Calculated properties

ordered Mg0.5Cd0.5Se0.25S0.75 [Pmm2, no. 25] by hybrid DFT (HSE06) (remark: doubtful: it includes the strain energy of another functional's geometry) → energy of mixing from MgCdS2 and MgCdSe2 in the Pmmn structure 13.49 meV/atom